Q: What does r²SCAN give for an In atom (with a share of the trapped electrons; neighbours O at 2.10, 2.14 and 2.21 Å; nearest metal Zn at 2.63 Å; 4.96 Å from the defect) at interstitial H (charge -1; as a hydroxyl; nearest metals Zn at 2.4 Å, In at 2.7 Å, Ga at 3.0 Å, Zn at 3.4 Å and Zn at 4.0 Å) in low-density a-InGaZnO4 model with ρ = 4.75 g·cm⁻³ (remark: a learned potential made the glass; metals trap two of the electrons, and in HSE06 such forms are almost never as stable as charge +1; includes a lasting rearrangement of the glass)?
A: The gain of s electrons in the atom's sphere (relative to the same atom without the defect) is 0.16.